With DFT (r2SCAN), we obtain for YGa2Ge2 (space group P-3m1) an absorption cross section per unit volume of a small sphere in water from 400 to 700 nm of 12 μm²/μm³ and an absorption cross section per unit volume of a small sphere in water from 700 to 1350 nm of 4.7 μm²/μm³. With DFT (r2SCAN), we obtain for Co3Ni2Ir4 (space group C2/m) an average Bader volume of Co of 9.9 Å3, an average Bader volume of Ni of 10.9 Å3 and an average Bader volume of Ir of 15.4 Å3. Calculations on Mg3Ni6Si5 (space group Pmmn) with DFT (r2SCAN) yield a product of resistivity and electron mean free path along the least favourable axis of 23.4 ×10⁻¹⁶ Ω m². With DFT (r2SCAN), we obtain for TiV2Cr (space group P4/mmm) a wavelength at the reflectance minimum of 620 nm and a reflectance at the local minimum of the reflection spectrum of 48 %. Calculations on C10H13NaO9 (space group P-1) with r2SCAN+rVV10 yield an electron effective mass at 20° from the c axis of 22 m0 and an effective mass of electrons at an angle of 19° to [1−10] of 28 m0. With DFT (r2SCAN), we obtain for Sc5Rh3 (space group Cmmm) a N(E_F) of 0.34 per eV per atom. Calculations on ordered Mg2.5Zn0.5In4 (space group I-4) with DFT (r2SCAN) yield a hyperbolic bandwidth of 0.00 eV and an average interband ε₂ between 800 and 2500 nm of 89. With r2SCAN+U shifted to the HSE06 gap, we obtain for NaMnCrF6 (space group P321) a refractive index in the long-wavelength limit of 1.48, an ion-clamped dielectric constant of 2.19, an index of refraction at 589 nm of 1.49, a zero-frequency electronic birefringence Δn(0) of 0.017, an optical anisotropy Δn (589 nm) of 0.019 and a V_d of 61. With DFT (r2SCAN), we obtain for SrSiN2 (space group Pna21) a nearest-neighbour bond length d(Si–N) of 1.74 Å and a nearest-neighbour bond length d(Sr–N) of 2.52 Å. Calculations on MgBrCl (space group C2/m) with r2SCAN+rVV10 shifted to the HSE06 gap yield a refractive index at 589 nm nearly normal to the bc plane of 1.79, a refractive index at 589 nm at 6° to the c axis of 1.81 and a refractive index n along [010] at λ = 589 nm of 1.81. Calculations on TiMoN2 (space group Pmmn) with DFT (r2SCAN) yield a G of 216 GPa, a Young's modulus of 532 GPa, a Poisson's ratio σ of 0.23, a D_calc of 7.39 g cm⁻³, a bulk modulus under hydrostatic loading of 331 GPa and an A_U of 0.05. With hybrid DFT (HSE06), we obtain for AgNpO4 (space group P21/c) a computed smallest direct gap of 2.04 eV, a computed band-gap energy (incl. SOC) of 1.59 eV and a computed minimum vertical band gap in the presence of SOC of 1.64 eV. Calculations on K3Np(PO4)2 (space group P21/m) with r2SCAN+U yield an on-site magnetic moment m_Np of 3.48 μ_B. Calculations on Zn2Al (space group P-3m1) with DFT (r2SCAN) yield a N(E_F) of 0.24 per eV per atom. Calculations on Ca3GeBr8 (space group R-3m) with r2SCAN+rVV10 yield an average Bader volume of Ca of 13.6 Å3, an average Bader volume of Ge of 17.9 Å3 and an average Bader volume of Br of 39.4 Å3. With r2SCAN+rVV10, we obtain for Na2UGeTe4 (space group P2/m) a formation energy of -0.8 eV/atom. Calculations on Rb3Sr(PO4)2 (space group C2/m) with DFT (r2SCAN) yield a nearest-neighbour bond length d(P–O) of 1.54 Å, a nearest-neighbour bond length d(Sr–O) of 2.46 Å and a nearest-neighbour bond length d(Rb–O) of 2.76 Å. With DFT (r2SCAN), we obtain for ScMg3Pd2 (space group Fd-3m) an imaginary part of the dielectric constant due to interband transitions at 0.5 eV of 80, an imaginary part of the dielectric constant due to interband transitions at 0.75 eV of 35, an imaginary part of the dielectric constant due to interband transitions at 1 eV of 29, an imaginary part of the dielectric constant due to interband transitions at 1.25 eV of 28, an imaginary part of the dielectric constant due to interband transitions at 1.5 eV of 26 and an imaginary part of the dielectric constant due to interband transitions at 2 eV of 19. Calculations on La8AsP3Te4 (space group R-3m) with r2SCAN+rVV10 yield a lanthanum 5d occupation number per atom of 2.0, a lanthanum 4f occupation number per atom of 0.2, a DOS-weighted average of E − E_F over occupied La 4f states of -2.28 eV, an arsenic 4s occupation number per atom of 1.5, a DOS-weighted average of E − E_F over occupied As 4s states of -10.52 eV and an arsenic 4p occupation number per atom of 3.7. Calculations on ThSnCl6 (space group P-31c) with r2SCAN+rVV10 yield an average Bader charge of Th of 2.63 e, an average Bader charge of Sn of 1.40 e and an average Bader charge of Cl of -0.67 e. With DFT (r2SCAN), we obtain for Y2Fe3B6 (space group Cmmm) an yttrium 4d occupation number per atom of 2.0, a DOS-weighted average of E − E_F over occupied Y 4d states of -3.52 eV, an iron 3d occupation number per atom of 6.7, a DOS-weighted average of E − E_F over occupied Fe 3d states of -2.77 eV, a boron 2p occupation number per atom of 2.6 and a DOS-weighted average of E − E_F over occupied B 2p states of -4.07 eV. Calculations on Ti4ZnGaC2 (space group P-6m2) with DFT (r2SCAN) yield a reflectance (λ = 450 nm) of 49 %, a reflectance (λ = 550 nm) of 45 %, a reflectance (λ = 633 nm) of 42 % and a reflectance (λ = 650 nm) of 41 %. Calculations on ordered Ta0.5Nb0.5W7 (space group Cmmm) with DFT (r2SCAN) yield a plasma frequency ω_p of 6.47 eV, an rms band velocity at the Fermi level of 8.84 ×10⁵ m/s, a product of electrical resistivity ρ and carrier mean free path λ of 11.2 ×10⁻¹⁶ Ω m², an ω_p,min of 6.40 eV, a largest intraband plasma frequency of 6.60 eV and a ρ_0λ along the best axis of 10.6 ×10⁻¹⁶ Ω m². Calculations on ordered SnSe0.5S1.5 (space group Pm) with r2SCAN+rVV10 yield a stiffness matrix element C44 of 46.8 GPa, a stiffness matrix element C55 of 9.1 GPa, a stiffness matrix element C66 of 9.1 GPa, a stiffness matrix element C15 of 0.0 GPa, a stiffness matrix element C25 of -0.8 GPa and a stiffness matrix element C35 of 1.0 GPa.